compound & symmetry & system & functional & mean radial displacement of the defect's first coordination shell (positive outward) [angstrom] & maximum host-atom displacement [angstrom] \\
\hline
NiCr2Te4 & I41/amd, No. 141 & neutral Cr-on-Ni antisite (Cr_Ni), 28 atoms/cell & GGA-PBEsol & 0.117 & 0.118 \\
BaMg7Al5 & Cm & neutral Mg vacancy (next to 6 Al, 1 Ba and 7 Mg), 26-atom cell & r²SCAN & -0.008 & 0.179 \\